[PBEsol] ordered Cd0.25Zn0.75Se0.5Te0.5 in No. 160: calculated smallest direct gap = 0.533 eV
[HSE06+D3] SnSSe in No. 12: calculated smallest direct gap = 1.760 eV, hole mass (harmonic mean over directions) = 0.476 m_e
[HSE06+D3] beta-As2Te3 in R-3m: calculated smallest direct gap = 0.423 eV, hole mass (harmonic mean over directions) = 0.150 m_e [observed: As2Te3 (monoclinic, C2/m): band gap = 1.0 eV (0 K); As2Te3 (monoclinic, P21/c): hole mass = 0.5 m_e (density-of-states)]
[HISS+SOC] strontium tin iodide Sr2SnI6 in No. 12, 2D form, number of layers: 2: calculated smallest direct gap = 3.364 eV, hole mass (harmonic mean over directions) = 1.230 m_e
[HISS+SOC] ScTlGeBr6(11-20) surface in No. 149, t_film = 14.0 Å: calculated smallest direct gap = 4.086 eV
[PBEsol+D3(BJ)] ordered Cs0.5K0.5CdP in No. 164: calculated smallest direct gap = 0.218 eV
[optB88-vdW] rubidium copper tantalum selenide Rb2CuTaSe4 in No. 70: calculated smallest direct gap = 2.155 eV
[MGGAC] BaTeO4 in P21/c: calculated smallest direct gap = 3.605 eV